First-principles data

## Mo (Im-3m), randomly placed Ga atoms on Mo sites, 3.0 per 100 lattice sites
r²SCAN on PBEsol geometries results
approximate relative contribution of molybdenum to the PDOS at EF: 99 %
approximate relative contribution of gallium to the PDOS at EF: 1 %